Formula & System & Functional & Remark & Transition-state energy referenced to the vapor-phase reactant [eV] \\
\hline
decomposition of adsorbed Al(CH$_{3}$)$_{3}$ to adsorbed Al(CH$_{3}$)$_{2}$ and adsorbed CH$_{3}$ on Mo(321) with 5.4 preadsorbed Al atoms per nm² & lateral cell area: 1.11 nm² & optB88-vdW//rev-vdW-DF2 & the same calculation in rev-vdW-DF2 missed its lab check on clean surfaces' barriers; the barrier may be too low, as DFT didn't follow the whole path & -1.48 \\